Computed values

[GGA-PBEsol] Ni in Fm-3m, foreign Ag atom on the (111) crystal face, unreconstructed, with the A step (close-packed, with a square microfacet), on the vicinal (557) surface with terraces 12.0 Å wide, one Ag per 7.3 Å of step, with Ag in place of a top-layer Ni atom in the terrace's middle: magnetic moment of Ag = 0.0 μB